First-principles data

crystal & system & functional & remark & result \\
\hline
AlAs (F-43m) with C on 3.12% of the Al sites (6.8×10²⁰ cm⁻³) & periodic array of neutral dopants, at the undoped r2SCAN lattice, no spin-orbit coupling & DFT-r2SCAN & not checked against measurements & shift of the valence band edge on doping (aligned at the host's cores) 0.021 eV; spectral weight kept by the valence band edge 98 %; share of the valence band edge on C 0.5 %; spin splitting of the valence band edge (minority minus majority) 0.010 eV; shift of the conduction band edge on doping (aligned at the host's cores) -0.015 eV; spectral weight kept by the conduction band edge 93 % \\
cubic BN (F-43m) with Se on 1.56% of the N sites (1.3×10²¹ cm⁻³) & periodic array of neutral dopants, at the undoped r2SCAN lattice, no spin-orbit coupling & HSE06 on r²SCAN geometries & not checked against measurements & shift of the valence band edge on doping (aligned at the host's cores) 0.084 eV; spectral weight kept by the valence band edge 92 %; share of the valence band edge on Se 5.9 %; shift of the conduction band edge on doping (aligned at the host's cores) -0.186 eV; spectral weight kept by the conduction band edge 99 %; share of the conduction band edge on Se 3.6 % \\
cubic BN (F-43m) with Be on 3.12% of the B sites (2.7×10²¹ cm⁻³) & periodic array of neutral dopants, at the undoped r2SCAN lattice, no spin-orbit coupling & HSE06 on r²SCAN geometries & not checked against measurements & shift of the valence band edge on doping (aligned at the host's cores) 0.219 eV; spectral weight kept by the valence band edge 96 %; share of the valence band edge on Be 1.8 %; shift of the conduction band edge on doping (aligned at the host's cores) 0.113 eV; spectral weight kept by the conduction band edge 99 %; share of the conduction band edge on Be 1.4 % \\
GaP (F-43m) with a substitutional sulfur concentration of 1.5×10²¹ cm⁻³ (6.25% of the phosphorus sublattice) & without spin-orbit coupling, periodic arrangement of neutral dopant atoms, undoped bulk r2SCAN cell dimensions & DFT-r2SCAN & not checked against measurements & shift of the valence band edge on doping (aligned at the host's cores) -0.132 eV; spectral weight kept by the valence band edge 97 %; share of the valence band edge on S 2.7 %; shift of the conduction band edge on doping (aligned at the host's cores) -0.104 eV; spectral weight kept by the conduction band edge 84 %; share of the conduction band edge on S 5.8 % \\
GaN (hexagonal, P63mc) with 6.25% Y occupancy on the Ga site (2.7×10²¹ cm⁻³) & without spin-orbit coupling, periodic arrangement of neutral dopant atoms, undoped bulk r2SCAN cell dimensions & TASK on r²SCAN geometries & not checked against measurements & shift of the valence band edge on doping (aligned at the host's cores) -0.094 eV; spectral weight kept by the valence band edge 93 %; share of the valence band edge on Y 1.6 %; shift of the conduction band edge on doping (aligned at the host's cores) 0.063 eV; spectral weight kept by the conduction band edge 93 %; share of the conduction band edge on Y 2.2 % \\
P-doped CdTe (F-43m, 4.5×10²⁰ cm⁻³, 3.12% of Te sites substituted) & ordered neutral dopants, r2SCAN+rVV10 lattice parameters of the pristine host, spin-orbit coupling neglected & TASK on r²SCAN geometries & not checked against measurements & shift of the valence band edge on doping (aligned at the host's cores) 0.055 eV; spectral weight kept by the valence band edge 97 %; share of the valence band edge on P 4.1 %; shift of the conduction band edge on doping (aligned at the host's cores) 0.024 eV; spectral weight kept by the conduction band edge 100 %; share of the conduction band edge on P 1.6 % \\
N-doped InAs (F-43m, 2.8×10²⁰ cm⁻³, 1.56% of As sites substituted) & ordered neutral dopants, r2SCAN+rVV10 lattice parameters of the pristine host, spin-orbit coupling neglected & DFT-r2SCAN & not checked against measurements; the doped cell's gap is inverted; the doped cell is a semimetal & shift of the valence band edge on doping (aligned at the host's cores) -0.014 eV; spectral weight kept by the valence band edge 97 %; share of the valence band edge on N 0.6 %; shift of the conduction band edge on doping (aligned at the host's cores) -0.183 eV; spectral weight kept by the conduction band edge 87 %; share of the conduction band edge on N 1.9 % \\
R3m InGaZnO$_4$ with B substituted for 6.25% of the Zn atoms (7.7×10²⁰ cm⁻³) & Ga and Zn on separate crystal planes, periodically arranged neutral dopants, cell fixed to the undoped r2SCAN one, site point group m, spin-orbit interaction omitted & LAK on r²SCAN geometries & not checked against measurements; another form is close in energy, and other methods may prefer it & shift of the valence band edge on doping (aligned at the host's cores) -0.030 eV; spectral weight kept by the valence band edge 79 %; share of the valence band edge on B 0.0 %; shift of the conduction band edge on doping (aligned at the host's cores) -0.044 eV; spectral weight kept by the conduction band edge 98 %; share of the conduction band edge on B 0.3 % \\
BP (F-43m) with C on 3.12% of the B sites (1.3×10²¹ cm⁻³) & periodic array of neutral dopants, at the undoped r2SCAN lattice, no spin-orbit coupling & TASK on r²SCAN geometries & not checked against measurements & shift of the valence band edge on doping (aligned at the host's cores) -0.086 eV; spectral weight kept by the valence band edge 99 %; share of the valence band edge on C 1.2 %; shift of the conduction band edge on doping (aligned at the host's cores) -0.142 eV; spectral weight kept by the conduction band edge 93 %; share of the conduction band edge on C 4.2 % \\
Zn-doped SiGe (F-43m, 3.7×10²⁰ cm⁻³, 1.56% of Ge sites substituted) & ordered alloy, neutral dopants in a periodic supercell, undoped r2SCAN lattice parameters, without SOC & TASK on r²SCAN geometries & not checked against measurements & shift of the valence band edge on doping (aligned at the host's cores) 0.191 eV; spectral weight kept by the valence band edge 81 %; share of the valence band edge on Zn 6.1 %; shift of the conduction band edge on doping (aligned at the host's cores) 0.045 eV; spectral weight kept by the conduction band edge 99 %; share of the conduction band edge on Zn 0.4 % \\
GaAlAs2 (P-4m2) with Si on 6.25% of the As sites (1.4×10²¹ cm⁻³) & ordered alloy, periodic array of neutral dopants, at the undoped r2SCAN lattice, no spin-orbit coupling & HSE06 on r²SCAN geometries & not checked against measurements & shift of the valence band edge on doping (aligned at the host's cores) 0.213 eV; spectral weight kept by the valence band edge 93 %; share of the valence band edge on Si 8.1 %; shift of the conduction band edge on doping (aligned at the host's cores) 0.100 eV; spectral weight kept by the conduction band edge 98 %; share of the conduction band edge on Si 1.8 % \\